Computed values

Calculations on the (110) surface of KNaBi2Ti4O12 (Amm2) with r2SCAN (remark: perhaps lowered by a distortion) yield a specific surface energy of 1.02 J/m^2.